Calculated properties

SrCaHf2O6 [I-42m] (-1.2% biaxial strain in the (001) plane) was studied in LDA, where its atomic volume equals 12.5 A^3/atom.